DFT results

- gaseous OsMe2, name: dimethylosmium: B2GP-PLYP-D3(BJ)//ωB97X-D3(BJ) (remark: not checked against measurements; spin-contaminated) vertical EA 0.70 eV